DFT results

DFT-PBEsol run on BeCo in Pm-3m, (110) surface, 5.5 Å film finished: magnetic moment per atom = 0.37 μ_B/atom
DFT-PBEsol run on ScPb2TaO6 in Pmm2, Sn substituting for Pb, 1 in 8 finished: substitutional energy = 0.10 eV
rigid-ion Morse (force field) run on monoclinic ordered Sn0.125Ge0.125Si0.75O2 in C2/m finished: bulk modulus B = 293 GPa
DFT-PBE run on rhombohedral Sc5N4P in R-3m finished: electronic DOS in a window of about ±0.4 eV centered on the Fermi energy = 0.168 states/eV per atom
DFT-r2SCAN run on MoCrAl in I4mm, neutral Cr vacancy, 27-atom cell (remark: doubtful) finished: electronic DOS in a window of about ±0.4 eV centered on the Fermi energy = 0.670 states/eV per atom
DFT-PBE run on orthorhombic Ga2AlNAs2 in Imm2, Zn on the Ga site (next to 4 As), 1-in-10 replacement finished: calculated E_gap (HOMO-LUMO) = 0.000 eV
DFT-PBE run on Pt (platinum), (001) face, 9.9-Å-thick slab finished: surface energy σ = 1.86 J/m^2 [experimental value: Pt (Fm-3m): mean surface energy = 2.28 J/m² (at the melting point)]
MACE-MPA-0 (machine-learned potential) run on monoclinic AlGaB3N2P3 in Cm finished: atomic volume = 12.6 Å³/atom
SevenNet-0 (machine-learned potential) run on hexagonal FeCo2 in P-6m2, (11-20) face, 7.3-Å-thick slab finished: surface energy σ = 2.16 J/m^2
DFT-PBEsol run on monoclinic Sb2SeTe2 in C2/m, (010) face, 6.3-Å-thick slab finished: ionization potential = 4.59 eV
DFT-PBEsol run on YSc2InN4 in I-4m2 (remark: without LO-TO splitting) finished: highest-frequency Γ mode without LO–TO splitting = 511 cm⁻¹
DFT-PBEsol run on orthorhombic ordered W0.75Mo0.25O3 in Amm2, Cl on the O site (site 4 of 5), 1-in-24 replacement (remark: doubtful) finished: c = 8.400 angstrom, volumetric strain based on volume per atom = 5.344 %
DFT-r2SCAN run on SnSi2GeO8 in P1 finished: atomic volume = 15.2 Å³/atom
rSCAN run on α-GeTe in R3m, (11-20) surface, 10.4 Å film finished: EA = 4.24 eV [experimental value: GeTe (R3m): electron affinity = 4.2 eV (2e+20 carriers per cm³, from Al-Al2O3-GeTe junction, tunnelling)]
r2SCAN+D3(BJ) run on trigonal ordered GaTe0.25Se0.5S0.25 in P3m1, neutral vacancy on the Te sublattice, 32 atoms per supercell finished: mean outward NN displacement Δr around the defect = -0.303 angstrom, maximum displacement of a host atom from its unrelaxed position = 0.323 angstrom
DFT-PBE run on orthorhombic TiSi (titanium monosilicide) in Cmmm, (010) face, 10.2-Å-thick slab (remark: doubtful: it includes the strain energy of another functional's geometry) finished: surface energy σ = 1.08 J/m^2